DFT results

Calculations on the CaAu₃Zn₃(112̄0) surface (P6₃/m) (8.3 Å film) with HSEsol yield a work function of 4.06 eV.
With HSE06, we obtain for the neutral manganese vacancy (site 3 of 3) in Mn₃TeO₈ (P2) (24-atom cell) a total spin moment ms of the cell of 15 μ_B and a highest spin magnetic moment among all atomic sites of 2.864 μ_B.
Calculations on the Ba₈Sr₆Ir(0001) surface (R3̄) (14.1 Å film) with mBEEF (remark: doubtful: it includes the strain energy of another functional's geometry) yield a surface energy of 0.28 J/m².
With r2SCAN+rVV10, we obtain for the Fr₂Na₃Br₅(010) surface (C2/m) (9.3 Å film) a computed bandgap energy of 4.29 eV.
Calculations on Ru₂Te₃ (R3̄) with AM05 (remark: doubtful: it includes the strain energy of another functional's geometry) yield a ΔEf of -0.11 eV atom⁻¹.
Calculations on a germanium dopant on a gallium site (site 1 of 2) in Ga₂PbBr₆ (R3) (1 in 8) with rVV10 yield a computed widest band gap in the vicinity of the Fermi level of 1.286 eV and a computed E_LUMO − E_HOMO of 0.290 eV.
With HSE03, we obtain for Hf₃Cr₃As₂P (P6̄) a near-Fermi-level density of states (DOS, window half-width ≈ 0.4 eV) of 0.551 states/eV per atom and an alloy formation enthalpy from the P6̄2m parent compounds HfCrP and HfCrAs of 17.80 meV per atom.
With r2SCAN, we obtain for TbOCl (P4/nmm) a highest spin magnetic moment among all atomic sites of 5.886 μ_B.
With r2SCAN, we obtain for a molybdenum dopant on a magnesium site (4-fold site) in hexagonal Mg₃BN₃ (1 in 24) (remark: doubtful: differences from other cells or methods may come from unequal k-meshes, smearings or other settings) a highest spin magnetic moment among all atomic sites of 0.931 μ_B.
Calculations on a tellurium dopant on a tantalum site in fergusonite LuTaO₄ (C2/c) (1 in 4) with N12 (remark: doubtful: it includes the strain energy of another functional's geometry) yield a ΔE_sub of 7.24 eV.
With MACE-MPA-0 (machine-learned potential), we obtain for MgZrCo (Cmcm) (remark: doubtful: it relaxed to a cell whose proportions differ from the given one's by over 8%; without LO-TO splitting) a highest-frequency Γ mode without LO–TO splitting of 263 cm-1.
Calculations on a (10-10) film of Sc6Zr2Ag (about 15 Å thick (on the ordered crystal's own axes), with Lu for the outermost Sc) with PBEsol yield a ⟨dNN⟩ of 2.934 angstrom, a vertical distance between the top and bottom atoms of 12.99 angstrom and a nearest-neighbour distance from a substitution site to the rest of the slab of 3.101 angstrom.
Calculations on an yttrium dopant on a strontium site in ordered SrPd₂In₁.₅Ga₀.₅ (P4̄m2) (1 in 8) with r2SCAN yield a near-Fermi-level density of states (DOS, window half-width ≈ 0.4 eV) of 0.471 states/eV per atom.
With PET-OMat-S (machine-learned potential), we obtain for TiNb2Cu12 (I4/m) a B0 of 143 GPa.
With HSE06, we obtain for the Y₃C₂(112̄0) surface (P3̄m1) (7.2 Å film) a computed lowest direct band-gap energy E_dir of 0.469 eV.
With r2SCAN, we obtain for a magnesium dopant on a tantalum site in 2H-TaS₂ (P6₃/mmc) (1 in 8) (remark: doubtful: the cells may differ in a second way, such as a distortion that only some of them made, so their differences needn't come from the stated change) a near-Fermi-level density of states (DOS, window half-width ≈ 0.4 eV) of 0.504 states/eV per atom.
Calculations on YbIr₂ (Fd3̄m) with r2SCAN+rVV10 yield a near-Fermi-level density of states (DOS, window half-width ≈ 0.4 eV) of 0.805 states/eV per atom.
With PBEsol, we obtain for a slab cut parallel to the (112̄0) plane of NiCuAl₃ (about 8 Å thick, with Co for the outermost Al) a work function of 4.67 eV.
Calculations on a sheet of HfZrTaS6 with LDA yield a work function of 5.47 eV.
With PBEsol, we obtain for the (100) surface of SrPdAuAs2 (P4/nmm) (8.9 Å film) a near-Fermi-level density of states (DOS, window half-width ≈ 0.2 eV) of 0.406 states/eV per atom.
Calculations on Ba₂Ca₇ (P3̄1m) with r2SCAN yield an average volume per atom of 47.5 Å³/atom.
With HSE06, we obtain for Sc₄Ru₃Fe (I4/mmm) a near-Fermi-level density of states (DOS, window half-width ≈ 0.2 eV) of 0.453 states/eV per atom, a spin polarization near the Fermi level of -6.68 % and a highest spin magnetic moment among all atomic sites of 3.087 μ_B.
With LDA, we obtain for a sheet of HfS2Br2 a computed widest band gap in the vicinity of the Fermi level of 1.646 eV and a computed E_LUMO − E_HOMO of 1.646 eV.
With PBEsol, we obtain for the MnAu₄Ag(110) surface (P4/mmm) (9.5 Å film) (remark: not the ground state) a near-Fermi-level density of states (DOS, window half-width ≈ 0.2 eV) of 0.468 states/eV per atom, a spin polarization near the Fermi level of -17.91 % and a highest spin magnetic moment among all atomic sites of 4.132 μ_B.